Calculated properties

Within r2SCAN, rhombohedral GaTaN₂ in R3m, No. 160 is found to have a total magnetic moment per atom of 0.0 μB per atom. Ni2SbTe2 in P63/mmc was studied in r²SCAN+rVV10, where its total magnetic moment per atom equals 0.0 μB per atom. orthorhombic Na₂Ca(O₂)₂ in Fddd, No. 70 was studied in HSE06, where its total magnetic moment per atom equals 0.0 μB per atom. monoclinic TlGa₂(BO₃)₃ in Cc, No. 9 was studied in r²SCAN+rVV10, where its total magnetic moment per atom equals 0.0 μB per atom. orthorhombic Be₂Al₃As₃Te₂ in Imm2, No. 44 was studied in r2SCAN, where its total magnetic moment per atom equals 0.0 μB per atom. trigonal ThCu₂P₂ in P-3m1, No. 164 was studied in r²SCAN+rVV10, where its total magnetic moment per atom equals 0.0 μB per atom. monoclinic AgMg₂₃Cd₇InO₃₂ in Cm, No. 8 was studied in r²SCANh, where its total magnetic moment per atom equals 0.0 μB per atom. Within r2SCAN, rhombohedral HgIn₃Ge₃SbO₁₄ in R-3m, No. 166 is found to have a total magnetic moment per atom of 0.0 μB per atom. Within r2SCAN, cubic LuRh in Pm-3m, No. 221 is found to have a total magnetic moment per atom of 0.0 μB per atom. Ra2PoO4 in I4/mmm was studied in r2SCAN, where its total magnetic moment per atom equals 0.0 μB per atom. triclinic GdIn₃₁O₄₈ in P1, No. 1 was studied in r2SCAN (remark: the magnetic order is undecided), where its total magnetic moment per atom equals 0.1 μB per atom. Pd3Se8 in R-3 was studied in r2SCAN, where its total magnetic moment per atom equals 0.0 μB per atom.